Simulation summary

Crystal; Space group; System; Method; Remark; Result
SiH3(NiPr2) adsorbed on bare Cu(111); -; coverage 1.14 per nm², intact; r2SCAN+rVV10; at best metastable, as a reacted form is lower in r2SCAN+rVV10; "Bader charge on the adsorbate (net, positive for electron loss) -0.07 e; Φ(with adsorbate) − Φ(without adsorbate) -1.18 eV"
amorphous Si3N4 with surface densities of 4.3 NH2 and 4.3 NH per nm²; -; "MoO2Cl2 adsorbed on a full inhibitor layer of 1,2,4-triazole (bound by triazole + NH2* → C2H2N3* + NH3; 3.4 per nm²), less one molecule per cell,, 1.16 nm² supercell"; ωB97M-V//r2SCAN+rVV10; "not checked against measurements; one patch of a glass that a learned potential made; the slab has a lower form"; molecular adsorption energy (negative if bound) -1.57 eV
4H-SiC; -; C_{i}–N_{i} pair, 4H polytype, charge 0, spin 1/2, about C1 symmetry, nucleus: C with 4 Si at 1.82 to 1.91 Å, 2.83 Å from the atom with the most spin; DD-PBE0 on HSE06 geometries; this charge is never the stable one; "A_iso(¹³C) 33.8 MHz; b(¹³C) (where A∥ = a + 2b) 3.71 MHz; Voronoi spin population of the atom 0.036 electrons"
interstitial H in non-crystalline In-Ga oxide of metal ratio In:Ga = 1:5; -; site-averaged value; HISS; "a learned potential made the glass; not checked against measurements; leaves out levels buried in the valence band, so may be too shallow; some of its traps are shallow in r2SCAN, and may ionise in a larger cell"; filled Kohn-Sham defect level relative to the conduction band minimum (charge -1, as a hydroxyl beside two trapped electrons) -2.23 eV
surface reaction AlClI3* → AlClI2* + I* on the Al-terminated γ-TiAl(110) surface; -; -; r2SCAN+rVV10//rev-vdW-DF2; "this method puts whole depositions too far uphill; a bond is so stretched that an adsorbate may be little more than its pieces; the slab's lower magnetic state isn't used"; ΔE_r (each adsorbed species calculated separately) -0.80 eV
Te-doped GaAs (F-43m, 3.4×10²⁰ cm⁻³, 1.56% of As sites substituted); -; neutral dopants arranged periodically, fixed undoped r2SCAN cell, without spin-orbit interaction; TASK on r2SCAN geometries; "not checked against measurements; the sampled k-points may miss some valleys"; E_F − E_C (undoped host with the same number of electrons in jellium) 0.538 eV
ZnCl(CO) + Cl⁺ + 2e⁻ channel in the electron ionization of gas-phase ZnCl2(CO); -; -; B2GP-PLYP-D3(BJ)//ωB97X-D3(BJ); "not checked against measurements; a ligand is only loosely held, with no true bond"; thermochemical threshold E_th(0 K) 17.30 eV
substitutional Br on one Si site 0.5 Å below the Si-terminated (112) surface of tetragonal MoSi2; -; relaxed Br position: off-site; RPBE on rescaled rev-vdW-DF2 geometries; the same calculation in rev-vdW-DF2 missed its lab check on pure metals; "formation energy of substitutional Br on the Si site relative to HBr(g) − 1/2 H2(g) and Si(s) -0.06 eV; segregation energy E_seg with respect to the same type of site at a depth of 4.4 Å (negative if this site is favoured) -4.37 eV"
Ta(CH2)(CH3)2Cl2(ads) → Ta(CH3)2Cl2(ads) + CH2(ads) on TaSi2(10-12) with Si termination; -; -; harmonic transition-state theory on optB88-vdW//rev-vdW-DF2; "the same calculation in rev-vdW-DF2 missed its lab check on barriers; the surface itself rearranges; the barrier may be far too high, as the path may not begin at the reactant's lowest pose"; 300 °C reverse rate constant per site at unit coverages, log10(k/s⁻¹) 2.7
sinoite (Si2N2O); -; F_{O}–V_{Si} pair, charge -3, atom: F with 1 Si at 1.58 Å, part of the defect; r2SCAN ΔSCF; such values missed their lab check, which had only other elements; "F 1s XPS chemical shift vs. F on the O site (q = +1) -4.94 eV; initial-state term of ΔE_B(F 1s) (reference: F on the O site, defect charge +1) -5.25 eV; core-hole screening contribution to the F 1s binding-energy shift with respect to substitutional F_O with charge +1 0.31 eV"
a parallel bilayer of ZrS2 on H-MoTe2 midway between AbA BcA and AbA CaB stacking; -; sites lettered from the bottom, anions in capitals, strained to a common lattice; HSE06-D3(BJ) on r2SCAN+rVV10 geometries; "not checked against measurements; sensitive to the layer spacing, which this method didn't relax"; relative energy vs. AbA BcA stacking 46.09 meV per unit cell
hydrogen-occupied oxygen vacancy (one H) in a-In-Ga-Zn-O, metal atomic ratio In:Ga:Zn = 2:1:3; -; total charge +1, r(H–Zn) = 1.77 Å, r(H–In) = 1.95 and 2.29 Å, r_min(H···O) = 2.77 Å; r²SCAN; "a learned potential made the glass; this method's wavenumbers just missed their lab check"; "wavenumber of the stiffest harmonic H mode 1216 cm-1; q_Bader(H) -0.48 e"
wurtzite GaN; No. 186; Al_{Ga}–V_{Ga} pair, charge 0, spin 3/2, about Cs symmetry, nucleus: Ga with 4 N at 1.91 to 1.96 Å, 3.83 Å from the atom with the most spin, mean of 2 alike; HSE; -; "Voronoi spin population of the atom -0.005 electrons; spin-up minus spin-down s occupation in the atom's PAW sphere -0.005 electrons; spin-up minus spin-down p occupation in the atom's PAW sphere -0.008 electrons; d contribution to the site's PAW-sphere spin magnetisation 0.008 electrons"
isolated As⁰–La⁰ atom pair; -; lowest-lying state found, central collision (b = 0), energy in the centre-of-mass frame; scalar-relativistic ωB97M-V; not checked against measurements; "distance of closest approach at 1 eV 1.941 angstrom; distance of closest approach at 3 eV 1.868 angstrom; distance of closest approach at 10 eV 1.707 angstrom; distance of closest approach at 30 eV 1.489 angstrom; distance of closest approach at 100 eV 1.193 angstrom; distance of closest approach at 300 eV 0.921 angstrom"
orthorhombic PtSi; No. 62; -; rev-vdW-DF2; -; "shortest Pt-Pt interatomic distance 2.908 angstrom; shortest Pt-Si interatomic distance 2.431 angstrom; shortest Si-Si interatomic distance 2.897 angstrom"
gaseous AuCl(CNMe); -; name: chloro(methyl isocyanide)gold; binary-encounter-Bethe (BEB) theory on Hartree-Fock orbitals with an ωB97M-V threshold; "not checked against measurements; Hartree-Fock's electronic state may differ from DFT's"; "σ_max (total electron-impact ionization) 15.1 Å²; electron energy at the peak of the ionisation cross section 76 eV"
gaseous AuMe3⁻; -; doublet, anion of: trimethylgold; ωB97X-D3(BJ); -; zero point energy (ZPE) 2.832 eV
one Al atom on free-standing monolayer InSe with one Se vacancy in the upper face; -; -; HSE06+rVV10 on r2SCAN+rVV10 geometries; "not checked against measurements; a lower state that displaces an atom of the sheet isn't counted"; through-sheet diffusion barrier from the deepest site 1.68 eV
NiSi; Pnma; free-standing 0.67 nm thick (010) film, 4 atomic layers, with 3.5 O atoms/nm² adsorbed in an ordered layer on the top face, 300 K, current along [001]; PBEsol on rescaled r2SCAN geometries; not checked against measurements; "ballistic electrical conductance per unit width with a rigid -0.2 eV shift of the Fermi level 2.89 G₀/nm; ballistic electrical conductance per unit width with a rigid -0.1 eV shift of the Fermi level 2.99 G₀/nm; ballistic electrical conductance per unit width with a rigid +0.1 eV shift of the Fermi level 2.61 G₀/nm; ballistic electrical conductance per unit width with a rigid +0.2 eV shift of the Fermi level 3.46 G₀/nm"
2H-MoS2; -; C_{S}–V_{S} pair, 2H polytype, at the measured lattice, charge -2, C3v symmetry, atom: the defect's C, with 3 Mo as neighbours; r²SCAN; -; "Einstein frequency along the stiffest axis (all other atoms fixed) 686 cm-1; ν̃_E (intermediate-stiffness axis, all other atoms fixed) 679 cm-1; Einstein wavenumber along the softest principal axis (all other atoms fixed) 457 cm-1"
InGaZnO4 in a low-density amorphous state at 5.53 g/cm³; -; Zn atom (bonded to 4 O at 1.91 to 2.03 Å), pristine, quenched model 2; r2SCAN with semicore states; "such values missed their lab check; a learned potential made the glass"; C_Q(⁶⁷Zn) 19.9 MHz
gaseous Hf(OtBu)2; -; name: bis(tert-butoxo)hafnium; ωB97M-V//ωB97X-D3(BJ); -; "Hf 6s character of the orbital vacated on vertical ionization 68 %; Hf 5d character of the orbital vacated on vertical ionization 25 %; ionized-orbital character not attributable to occupied free-atom shells (vertical ionization) 4 %; root-mean-square (RMS) radius of the orbital from which the electron is removed in vertical ionization 1.9 angstrom"
the gas-phase dissociative electron attachment e⁻ + SnCl3(StBu) → SnCl3 + StBu⁻; -; -; ωB97M-V//ωB97X-D3(BJ); not checked against measurements; thermochemical threshold E_th(0 K) 0.81 eV
adsorbate-free Co(0001); -; "surface Co atom (bonded to 9 Co, and to O of the adsorbate; 0.1 Å above the adsorbate-free surface's top heavy atom; one of 4 alike) beside intact adsorbed MoO2Cl2, adsorbed at an areal density of 1.19/nm²"; r2SCAN ΔSCF on r2SCAN+rVV10 geometries; "its lab check passed, but had no case like this; partly dissociated, with a bond stretched by over 18%; at best metastable, as a reacted form is lower; about the mean of a spin-split line"; "Co 2p3/2 core-level shift with respect to the substrate line -0.09 eV; ΔBE_initial(Co 2p3/2) vs. substrate peak -0.11 eV; final-state (screening) contribution to the Co 2p3/2 binding energy shift from the substrate line 0.02 eV"